| Formula | Symmetry | System | Method | Energy relative to the C2 order [meV/atom] |
|---|---|---|---|---|
| Cu2ZnSnSe2Te2 | P1 | P1 order with 67% unlike pairs | PET-OMat-S (machine-learned potential) | -1.741 |